At the mBJ level, SrLi$_{4}$Se$_{2}$I$_{2}$ in P4/mmm, tetragonal (+2% uniaxial deformation along [110]) shows a calculated min. direct gap of 2.976 eV.
At the LDA level, CoSbO$_{4}$ in I$\bar{4}$m2, tetragonal (-0.8% (100) biaxial strain) shows an electronic density of states near the Fermi level (within about 0.2 eV) of 0.413 states/eV per atom and a spin polarization ratio near the Fermi energy of -52.48 %.
At the SCAN level, Ga$_{2}$SeTe$_{2}$ in R$\bar{3}$m, rhombohedral shows an electronic density of states near the Fermi level (within about 0.2 eV) of 0.444 states/eV per atom.
According to rSCAN, AlCoLa$_{2}$O$_{6}$ in P4/mmm, tetragonal has a largest atomic spin magnetic moment of 1.854 μ_B.
According to PBE, GaTaCGe in P3m1 (+1% biaxial strain in the (0001) plane) has a calculated band gap of 0.00 eV.
According to LAK, ordered Sr$_{0.5}$Ca$_{0.5}$TiO$_{3}$ in Cmcm, orthorhombic has a formation energy per atom of -3.49 eV per atom.
At the WC level, HfMo2N3 in P63/mmc shows an electronic density of states near the Fermi level (within about 0.4 eV) of 0.332 states/eV per atom.
At the LDA level, Hg2ZnTe3 in Imm2 shows a volume per atom of 31.0 Å³/atom.